Calculated properties

r2SCAN run on Mo at the (11-23)[1-100] symmetric tilt grain boundary in hcp Ru, substituting for Ru 1.2 Å from the boundary plane, one solute atom per 0.83 nm² (remark: this method missed its lab check) finished: segregation energy ΔE_seg from a bulk Ru substitutional site (negative if bound) = -0.19 eV
r2SCAN run on copper at the coincidence-lattice interface between the (0001) face of Ru and the (001) face of TiN, one solute atom per 1.01 nm², matched at 16:11 surface cells, rotated by 4.3°, TiN strained by 3.1% and -0.2% (remark: not checked against measurements; an idealized interface, with no sites tried inside the TiN) finished: impurity segregation energy from substitutional solution in bulk ruthenium, energetically most favourable site (negative if bound) = -1.31 eV